r2SCAN gives Ca2Si3O8 (C2/m) (+0.5% biaxial strain in the (001) plane) a calculated minimum vertical band gap of 5.409 eV.
r2SCAN+D4 predicts that rhombohedral Cd4MgSe2Te3 (R3m) has a calculated minimum vertical band gap of 0.818 eV.
r2SCAN predicts that Cs2MgCdP2 (P-4m2) has a calculated minimum vertical band gap of 1.231 eV.
HSE06+D3(BJ) gives SnSHCl (R3m) a calculated minimum vertical band gap of 1.277 eV.
HSE06 gives In4GaAs5 (I-4) a calculated minimum vertical band gap of 0.527 eV. Experiment gives Ga0.2In0.8As (alloy, F-43m) a band gap of 0.51 eV (film, 300 K, direct, epitaxial single crystal on (100) GaAs, n = 1e17 to 1e18 cm-3, electroreflectance).
HSE06 gives monoclinic Al5Ga3PAs7 (Pm) (uniaxially strained by +1.6% along [001], zero transverse strain) a calculated minimum vertical band gap of 1.869 eV, an E_strained − E_unstrained of 2.569 meV/atom and an axial stress under uniaxial loading (tensile positive) of 2.345 GPa.
SCAN+rVV10 predicts that monoclinic SnGe5SeTe5 (Pm) has a calculated minimum vertical band gap of 0.526 eV.
AM05 gives orthorhombic AlGa4AsP4 (Imm2) (+6.75% [100]/[010] shear strain) a calculated minimum vertical band gap of 1.303 eV.
SCAN+rVV10 gives RbAuCl4 (C2/c) a calculated minimum vertical band gap of 2.342 eV.
HSE06 predicts that orthorhombic ordered SnS0.5Te0.5 (Amm2) has a calculated minimum vertical band gap of 0.752 eV.
evGW0@r2SCAN predicts that rhombohedral SnSb2Te4 (R-3m) (uniaxial strain ε = +0.75% along [1-100]) (remark: doubtful) has a calculated minimum vertical band gap of 0.389 eV.
HSE06 predicts that tetragonal ordered Zr0.75Ti0.25O2 (I-42m) has a calculated minimum vertical band gap of 5.254 eV and a hole effective mass (harmonic mean over directions) of 1.617 mₑ.